{"formula": "HgBO2", "sg": "C2", "xc": "HSE", "remark": "without LO-TO splitting", "ω_max(Γ) [1/cm]": 1413}